{"compound": "4H-carborundum", "space_group": "P6_3mc", "system": "C vacancy, 4H polytype, hexagonal (h) C site, charge +2, no free-carrier scattering, 1e20 defects/cm³, averaged over directions", "method": "HSE06 (partly with r2SCAN force constants) + T-matrix and Boltzmann transport", "remark": "the same calculation in r2SCAN missed its lab check on dopants that give free carriers; the defect's scattering is probably a little low; from a small supercell, whose images affect the defect strongly; a lower structure may have been missed; this charge state may not be the stable one", "lattice thermal conductivity at 300 K (free paths limited by boundaries to 20 nm) [W/(m K)]": 25.0, "lattice thermal conductivity at 300 K (free paths limited by boundaries to 100 nm) [W/(m K)]": 50.8, "lattice thermal conductivity at 300 K (free paths limited by boundaries to 1000 nm) [W/(m K)]": 87.3}